First-principles data

HBr attack on an Al(OH)2(H2O)-OAl(OH)2(H2O) cluster representing Al2O3 with Al–O bond rupture in aqueous medium, extra explicit H2O: 3, etchant: 1 M and pre-associated, path: alternative to the lowest found, first step: metal binds the incoming group; PBE0-D3(BJ)/SMD//B3LYP-D4 (remark: this method missed its lab check; the vibrations don't confirm a saddle; the metal has fewer neighbors than in many solids, so may react far more easily than its film; the metal may hold too few waters; ωB97M-V's barriers on metals are below measured ones; forms with a further bridge, which can be much lower, were left out); Gibbs energy barrier at 25 °C (largest rise from the reactants or any minimum reached first) 58.3 kJ/mol
cleavage of Hf–O in Hf(OH)3–OY(OH)2(H2O) by OH⁻ (aq.), doped or mixed HfO2 cluster model, microsolvated by 3 additional H2O, c(etchant) = 1 mol/L, bond hydrolysis; LC-ωPBE-D3(BJ)/SMD//B3LYP-D4 (remark: this method missed its lab check; the metal has fewer neighbors than in many solids, so may react far more easily than its film; the metal may hold too few waters; ωB97M-V's barriers on metals are below measured ones; forms with a further bridge, which can be much lower, were left out); Gibbs energy barrier at 25 °C (largest rise from the reactants or any minimum reached first) 63.8 kJ/mol; log10 of the Eyring rate per bond in s⁻¹ (25 °C, 1 mol/L of etchant) 1.6
aqueous cleavage of the Ge-Si bond of Ge(OH)2-Si on an edge of a ten-atom cage cut from silicon and capped with H, as on a (100) face, with Si elsewhere (a cluster model of SiGe) by OH⁻, associative pathway, 3 additional explicit waters, etchant concentration 1 mol/L; ωB97M-V/C-PCM//B3LYP-D4 (remark: this method missed its lab check; ωB97M-V's barriers for Ge and SiGe are far above those from measured etch rates); Gibbs energy barrier at 25 °C (largest rise from the reactants or any minimum reached first) 60.5 kJ/mol; log10 of the Eyring rate per bond in s⁻¹ (25 °C, 1 mol/L of etchant) 2.2
Si-O bond breaking by HF2⁻(aq) in SiO2 modeled as a Si(OH)2F-OSiH3 cluster, associative pathway, 2 additional explicit waters, etchant concentration 1 mol/L; ωB97M-V/SMD//B3LYP-D4 (remark: this method missed its lab check; rough, as its top isn't a saddle); Gibbs energy barrier at 25 °C (largest rise from the reactants or any minimum reached first) 28.8 kJ/mol; log10 of the Eyring rate per bond in s⁻¹ (25 °C, 1 mol/L of etchant) 7.7; log10 of the second-order Eyring rate constant per bond in L mol⁻¹ s⁻¹ (25 °C, dilute limit) 7.7
H3PO4 attack on an InCl2(H2O)-AsH2 cluster representing InAs with In–As bond rupture in aqueous medium, 3 added explicit waters, c(etchant) = 1 mol/L, via initial addition of the new group to the metal; LC-ωPBE-D3(BJ)/SMD//B3LYP-D4 (remark: this method missed its lab check; the metal has fewer neighbors than in many solids, so may react far more easily than its film; the metal may hold too few waters; ωB97M-V's barriers on metals are below measured ones); Gibbs energy barrier at 25 °C (largest rise from the reactants or any minimum reached first) 59.5 kJ/mol; log10 of the Eyring rate per bond in s⁻¹ (25 °C, 1 mol/L of etchant) 2.4
hydrolysis of the Si–O bond in the SiO2 cluster model Si(OH)2F-OSiH3 by H2O in aqueous solution, extra explicit H2O: 4, medium: pure water, path: associative, not the lowest found; ωB97M-V/C-PCM//B3LYP-D4 (remark: this method missed its lab check); Gibbs energy barrier at 25 °C (largest rise from the reactants or any minimum reached first) 59.3 kJ/mol
oxidation of the Si–C bond in low-k OSG (modeled as a Si(OH)F2-CH3 cluster) by H2SO5 in water, 3 extra explicit H2O, preassociated etchant at 1 mol/L, multistep oxidation; ωB97M-V/C-PCM//B3LYP-D4 (remark: this method missed its lab check; B3LYP-D4 and ωB97M-V disagree, so the saddle may be misplaced; probably too high, as this functional overestimates saddles with a long O-O bond); Gibbs energy barrier at 25 °C (largest rise from the reactants or any minimum reached first) 160.3 kJ/mol; log10 of the Eyring rate per bond in s⁻¹ (25 °C, 1 mol/L of preassociated etchant) -15.3
the aqueous cleavage of the Si-N bond of Si(NH2)F2-N(SiH3)2 (a cluster model of silicon nitride) by water (helped by H3PO4), 3 further explicit waters, etchant at 1 mol/L, associative path; ωB97M-V/SMD//B3LYP-D4 (remark: this method missed its lab check; probably overstates the barrier, as another protonated group would leave first; another of the molecules may react from a side branch more easily; ωB97M-V's Si-N barriers are far below those from measured etch rates); Gibbs energy barrier at 25 °C (largest rise from the reactants or any minimum reached first) 50.9 kJ/mol; log10 of the Eyring rate per bond in s⁻¹ (25 °C, 1 mol/L of etchant) 3.9
Si-O hydrolysis step in acidic wet etching of SiO2 (modeled by the Si(OSiH3)2F-OSiH3 cluster) with aqueous H3O⁺, 3 added explicit waters, c(etchant) = 1 mol/L, associative path instead of the lowest path located; ωB97M-V/SMD//B3LYP-D4 (remark: this method missed its lab check; probably too high, as the hydronium must stay beside the bond); Gibbs energy barrier at 25 °C (largest rise from the reactants or any minimum reached first) 92.6 kJ/mol
aqueous cleavage of the Si-P bond of SiH2(OH)-PH2 (a cluster model of phosphorus-doped silicon) by acid hydrolysis with H3O⁺, direct reaction in 1 M etchant without forming an adduct, 3 extra explicit solvent waters; LC-ωPBE-D3(BJ)/SMD//B3LYP-D4 (remark: this method missed its lab check; probably too high, as the hydronium must stay beside the bond); Gibbs energy barrier at 25 °C (largest rise from the reactants or any minimum reached first) 70.6 kJ/mol; log10 of the Eyring rate per bond in s⁻¹ (25 °C, 1 mol/L of etchant) 0.4
Ge-Si hydrolysis step in acidic wet etching of SiGe (modeled by the GeH(SiH3)2-SiH3 cluster) with aqueous H3O⁺, direct reaction in 1 M etchant without forming an adduct, 3 extra explicit solvent waters; r²SCAN-D4/SMD//B3LYP-D4 (remark: this method missed its lab check; ωB97M-V's barriers for Ge and SiGe are far above those from measured etch rates); Gibbs energy barrier at 25 °C (largest rise from the reactants or any minimum reached first) 196.1 kJ/mol; log10 of the Eyring rate per bond in s⁻¹ (25 °C, 1 mol/L of etchant) -21.6
aqueous oxidation of the Si-Si bond of SiH(OH)-SiH2 in the ring SiH(OH)(SiH2)3 (a cluster model of amorphous silicon) by H2O2, explicit solvation by 3 further H2O, 1 mol/L etchant, a pathway other than the lowest identified, oxidation proceeding in one step; PBE0-D3(BJ)/SMD//B3LYP-D4 (remark: this method missed its lab check); Gibbs energy barrier at 25 °C (largest rise from the reactants or any minimum reached first) 67.3 kJ/mol